{"compound": "PbSO3", "space_group": "P21/m", "system": "+2.4% shear strain between [010] and [100]", "method": "SevenNet-l3i5 (machine-learned potential)", "strain energy per atom [meV per atom]": 0.169, "τ [GPa]": 0.182}
{"compound": "SrZnBiF", "space_group": "P4/nmm", "system": "+1.5% biaxial strain in the (001) plane, other dimensions held", "method": "PBEsol", "strain energy per atom [meV per atom]": 3.620, "average in-plane stress (tensile positive) [GPa]": 1.680}
{"compound": "Na4TeO5", "space_group": "I4", "system": "+1% biaxial strain in (110), no Poisson relaxation", "method": "PBEsol", "strain energy per atom [meV per atom]": 0.840, "average in-plane stress (tensile positive) [GPa]": 1.018}
{"compound": "NiGe4", "space_group": "P3121", "system": "+2% biaxial strain in the (0001) plane", "method": "SevenNet-0 (machine-learned potential)", "strain energy per atom [meV per atom]": 3.131, "average in-plane stress (tensile positive) [GPa]": 1.452}
{"compound": "hexagonal Li3Sb", "space_group": "P6_3/mmc", "system": "+3.6% biaxial strain in (0001), no Poisson relaxation", "method": "optB88-vdW", "strain energy per atom [meV per atom]": 12.57, "average in-plane stress (tensile positive) [GPa]": 2.571}
{"compound": "CdHgZn2S4", "space_group": "I-42m", "system": "-2% uniaxial strain along [001]", "method": "PET-MAD-S 1.6 (machine-learned potential)", "strain energy per atom [meV per atom]": 0.960, "stress along the uniaxial loading direction (positive for tension) [GPa]": -0.687}
{"compound": "TaHf", "space_group": "Pm-3m", "system": "ε_biax = -2.25% in the (001) plane", "method": "PET-OMAD-S (machine-learned potential)", "strain energy per atom [meV per atom]": -0.879, "average in-plane stress (tensile positive) [GPa]": 0.020}
{"compound": "hexagonal NiSrO3", "system": "ε_biax = +2.4% in the (11-20) plane", "method": "PET-MAD-S 1.6 (machine-learned potential)", "strain energy per atom [meV per atom]": 10.66, "average in-plane stress (tensile positive) [GPa]": 5.691}
{"compound": "CuY2Ge6", "space_group": "Amm2", "system": "uniaxial ε_[010] = +2%, ε⊥ = 0", "method": "PET-OMat-S (machine-learned potential)", "strain energy per atom [meV per atom]": 2.967, "stress along the uniaxial loading direction (positive for tension) [GPa]": 2.367}
{"compound": "CrRu2Ir6", "space_group": "C2/m", "system": "+1.6% biaxial strain in the (001) plane, other dimensions held", "method": "MACE-MPA-0 (machine-learned potential)", "strain energy per atom [meV per atom]": 19.09, "average in-plane stress (tensile positive) [GPa]": 12.83}
{"compound": "Pd6AuCu", "space_group": "P4/mmm", "system": "+2.4% uniaxial strain along [001]", "method": "MACE-MPA-0 (machine-learned potential)", "strain energy per atom [meV per atom]": 2.104, "stress along the uniaxial loading direction (positive for tension) [GPa]": 1.907}
{"compound": "PbZn3SSe3", "space_group": "Pmm2", "system": "+1.5% uniaxial strain along [010]", "method": "r2SCAN", "strain energy per atom [meV per atom]": 0.411, "stress along the uniaxial loading direction (positive for tension) [GPa]": 0.327}